DFT results

compound; symmetry; case; method; remark; result
Pb3CdSSe3; P4mm, tetragonal; -0.5% biaxial strain in the (001) plane; DFT (PBEsol); -; calculated E_g 0.00 eV
CrTiH5; Immm; -; DFT (r2SCAN); doubtful; "DOS spin polarization near E_F -48.96 %; maximum spin magnetic moment on a single atom 2.617 μ_B"